Computed values

ilmenite lithium niobate, +2.4% biaxial strain in the (0001) plane, other dimensions held by HSE06@PBE -> theoretical band gap 5.86 eV [measured: unstrained LiNbO3 (R3c): optical gap = 3.8 eV (single crystal, approximate, absorption edge at 330 nm)]
orthorhombic Ba3Al2Sn2 (Immm, No. 71), +1.6% biaxial strain in the (001) plane by DFT-PBEsol -> theoretical band gap 0.00 eV
orthorhombic GeZrO4 (Pmmn, No. 59) by DFT-PBEsol -> theoretical band gap 1.35 eV
orthorhombic Pb3HfTi2O9 (Cmmm, No. 65) by PBEsol0 -> theoretical band gap 4.00 eV
CdZn2Te3 (P3m1) by GW (G₀W₀@PBE) -> theoretical band gap 1.67 eV
θ-Al2O3 (C2/m) by HSE06@PBE -> theoretical band gap 6.49 eV [measured: band gap = 7.4 eV (θ)]
tetragonal Li6SiWS8 (P-42m, No. 111) by RPBE (remark: doubtful: the smearing may have much effect on the result) -> theoretical band gap 0.00 eV
rhombohedral Cd2SeTe (R3m, No. 160) by HSEsol -> theoretical band gap 0.86 eV